Crystal	Symmetry	Functional	Average volume per atom [Å³ per atom]
CuHf4S8	F-43m	r2SCAN	21.2
LaY10AcN12	P4mm, tetragonal	r2SCAN	15.6
Tb2Te2Se	Pnma, orthorhombic	r²SCAN+rVV10	28.9
Ti2W3N5	C2	r2SCAN	9.8